Calculated properties

gas-phase ion-pair formation e⁻ + TiMe2 → TiMe⁺ + CH3⁻ + e⁻
functional: ωB97M-V//ωB97X-D3(BJ)
remark: not checked against measurements
0 K thermochemical limit for the reaction: 8.93 eV

gas-phase DEA reaction SnCl₂ + e⁻ → SnCl + Cl⁻
functional: B2GP-PLYP-D3(BJ)//ωB97X-D3(BJ)
remark: not checked against measurements
0 K thermochemical limit for the reaction: 0.40 eV

gas-phase dissociative ionization e⁻ + Ni(CO)2(NCMe) → Ni(CO)2 + MeCN⁺ + 2 e⁻, NCMe: acetonitrile
functional: ωB97M-V//ωB97X-D3(BJ)
remark: not checked against measurements
0 K thermochemical limit for the reaction: 12.76 eV

the gas-phase dissociative ionization e⁻ + YH(NHMe)2 → Y(NHMe)2 + H⁺ + 2 e⁻
functional: r2SCAN-D4//ωB97X-D3(BJ)
remark: not checked against measurements
0 K thermochemical limit for the reaction: 16.56 eV

gas-phase DEA reaction SnFBr₃ + e⁻ → SnBr₃ + F⁻
functional: PBE0-D3(BJ)//ωB97X-D3(BJ)
remark: not checked against measurements
0 K thermochemical limit for the reaction: 1.13 eV

gas-phase dissociative electron attachment e⁻ + CH2NHMe → NHMe⁻ + CH2, parent molecule: methylaminomethyl radical
functional: B2GP-PLYP-D3(BJ)//ωB97X-D3(BJ)
remark: not checked against measurements
0 K thermochemical limit for the reaction: 3.84 eV

gas-phase dissociative ionization e⁻ + acnac → CH3NCCHC(O)CH3⁺ + CH3 + 2 e⁻, parent molecule: the neutral radical of the 4-methylamino-3-penten-2-onato ligand
functional: PBE0-D3(BJ)//ωB97X-D3(BJ)
remark: not checked against measurements
0 K thermochemical limit for the reaction: 9.72 eV

gas-phase dissociative electron attachment e⁻ + GeMe2Br2 → GeMeBr2 + CH3⁻
functional: ωB97M-V//ωB97X-D3(BJ)
remark: not checked against measurements
0 K thermochemical limit for the reaction: 3.24 eV

gas-phase DEA reaction CFClBr₂ + e⁻ → CClBr₂ + F⁻
functional: ωB97M-V//ωB97X-D3(BJ)
remark: not checked against measurements
0 K thermochemical limit for the reaction: 1.17 eV

gas-phase dissociative ionization e⁻ + Al(dmae) → Al + dmae⁺ (rearranged) + 2 e⁻, dmae: 2-dimethylaminoethoxo
functional: r2SCAN-D4//ωB97X-D3(BJ)
remark: not checked against measurements
0 K thermochemical limit for the reaction: 10.13 eV

SH⁻ + GeH₃ fragmentation channel in DEA to gaseous GeH₃(SH)
functional: r2SCAN-D4//ωB97X-D3(BJ)
remark: not checked against measurements
0 K thermochemical limit for the reaction: 0.99 eV

gas-phase dissociative ionization e⁻ + Me2O → OCH3 + CH3⁺ + 2 e⁻, parent molecule: dimethyl ether
functional: ωB97M-V//ωB97X-D3(BJ)
0 K thermochemical limit for the reaction: 13.22 eV

gas-phase electron-impact dissociative ionization PtO₂ + e⁻ → O⁺ + PtO + 2e⁻
functional: CCSD(T)//ωB97X-D3(BJ)
remark: not checked against measurements; some of this molecule's thresholds have a large triples correction
0 K thermochemical limit for the reaction: 18.70 eV

gas-phase dissociative ionization e⁻ + InCl2(StBu) → InCl(StBu)⁺ + Cl + 2 e⁻
functional: ωB97M-V//ωB97X-D3(BJ)
remark: not checked against measurements
0 K thermochemical limit for the reaction: 10.88 eV

gas-phase DEA process e⁻ + Ta(NH₂) → Ta + NH₂⁻
functional: ωB97M-V//ωB97X-D3(BJ)
remark: not checked against measurements; an atom's spin-orbit lowering may be too small
0 K thermochemical limit for the reaction: 3.18 eV

dissociative electron attachment to gas-phase AlHI yielding AlH⁻ + I
functional: B2GP-PLYP-D3(BJ)//ωB97X-D3(BJ)
remark: not checked against measurements
0 K thermochemical limit for the reaction: 2.14 eV